DFT results

According to r2SCAN, NiCoO2 (space group R-3m) (biaxial ε∥ = +3.6%, (0001) plane) has a strain normal to the (0001) plane of -1.701 %.
At the PBEsol level, CoFeSb (space group P4/nmm) shows a lowest optical phonon at the zone centre (negative if imaginary) of 103.5 cm⁻¹.
According to r2SCAN, Sc4In3N7 (space group R3m) has a mean electron effective mass of 0.57 electron masses.
According to PET-OMat-S (machine-learned potential), SrCa3Mg6Ga2 (space group R3m) has a bulk modulus of 28 GPa.
At the LDA level, K2NaNbSe4 (space group I-42m) shows a calculated band gap of 1.37 eV.
At the PBEsol level, Sc2Co3Ir3B4 (space group Cmmm) shows a calculated band gap of 0.00 eV.
According to RPA@r2SCAN, SrPdP (space group P-6m2) has a formation energy of -1.04 eV per atom.
According to r2SCAN, In2AlGaP2Sb2 (space group Cm) (under biaxial strain of -2.4% in the (010) plane, other dimensions fixed) has a lowest optical phonon at the zone centre (negative if imaginary) of 39.59 cm⁻¹.
According to PBEsol, Li2AuBr (space group Fm-3m) has a volume of 18.7 Å³ per atom.
According to SevenNet-l3i5 (machine-learned potential), antiperovskite Sr3PbO (remark: without LO-TO splitting) has a highest zone-center phonon frequency of 222 cm⁻¹.
According to BEEF-vdW, ordered Mg0.5Cd0.5B2 (space group Pmmm) has a volume of 10.4 Å³ per atom.
According to r2SCAN, GaAlN2 (space group P4/mmm) (at 6 GPa) has a change in volume of -2.140 %.